We ran HSE06 hybrid DFT on Sr₂MgAl₃ intermetallic (#8) and found that its energy of formation is -0.22 eV/atom.